Calculations on the gas-phase ion-pair formation e⁻ + (CF3)2CO → CF3CO⁺ + CF3⁻ + e⁻ (parent molecule: hexafluoroacetone) with B2GP-PLYP-D3(BJ)//ωB97X-D3(BJ) (remark: not checked against measurements) yield a thermochemical threshold energy at 0 K of 10.30 eV.